B-tantala, Pd at the Ta position (PdTa) by r²SCAN (remark: this charge state isn't settled) → nearest-neighbour Pd–O distance, charge state +2 1.90 Å, Pd displacement from the ideal lattice site, charge state +2 0.19 Å, nearest-neighbour Pd–O distance, charge state +1 1.91 Å, Pd displacement from the ideal lattice site, charge state +1 0.19 Å, nearest-neighbour Pd–O distance, charge state 0 1.92 Å, Pd displacement from the ideal lattice site, charge state 0 0.18 Å
ceria (cerium dioxide) (Fm-3m), Pd interstitial (Pd_i) by DD-RSH-CAM (remark: this charge state isn't settled) → nearest-neighbour Pd–O distance, charge state +6 1.94 Å, nearest-neighbour Pd–O distance, charge state -2 2.47 Å
zircon-type hafnium orthosilicate, Pd interstitial (Pd_i) by r²SCAN → nearest-neighbour Pd–O distance, charge state +4 1.97 Å, nearest-neighbour Pd–O distance, charge state +3 1.96 Å, nearest-neighbour Pd–O distance, charge state +1 2.04 Å, nearest-neighbour Pd–O distance, charge state 0 2.06 Å, nearest-neighbour Pd–Si distance, charge state -2 2.21 Å, nearest-neighbour Pd–Si distance, charge state -4 2.32 Å
ordered Hf0.5Zr0.5O2 (Cmmm), Pd at the Zr position (PdZr) by r²SCAN → nearest-neighbour Pd–O distance, charge state -3 2.19 Å, Pd displacement from the ideal lattice site, charge state -3 0.00 Å, nearest-neighbour Pd–O distance, charge state -4 2.01 Å, Pd displacement from the ideal lattice site, charge state -4 1.23 Å
ferroelectric lithium tantalate (R3c), Pd at the Li position (PdLi) by DD-RSH-CAM → nearest-neighbour Pd–O distance, charge state +3 1.94 Å, Pd displacement from the ideal lattice site, charge state +3 0.33 Å, nearest-neighbour Pd–O distance, charge state +1 2.18 Å, Pd displacement from the ideal lattice site, charge state +1 0.14 Å, nearest-neighbour Pd–O distance, charge state 0 2.19 Å, Pd displacement from the ideal lattice site, charge state 0 0.07 Å
cubic STO, Pd at the Sr position (PdSr) by r²SCAN → nearest-neighbour Pd–O distance, charge state +2 1.91 Å, Pd displacement from the ideal lattice site, charge state +2 1.00 Å, nearest-neighbour Pd–O distance, charge state +1 2.07 Å, Pd displacement from the ideal lattice site, charge state +1 0.93 Å, nearest-neighbour Pd–O distance, charge state 0 2.03 Å, Pd displacement from the ideal lattice site, charge state 0 1.43 Å
rhombohedral LN (R3c), Pd at the Li position (PdLi) by r²SCAN → nearest-neighbour Pd–O distance, charge state +3 1.99 Å, Pd displacement from the ideal lattice site, charge state +3 0.21 Å, nearest-neighbour Pd–O distance, charge state +1 2.16 Å, Pd displacement from the ideal lattice site, charge state +1 0.09 Å, nearest-neighbour Pd–O distance, charge state -1 2.13 Å, Pd displacement from the ideal lattice site, charge state -1 1.05 Å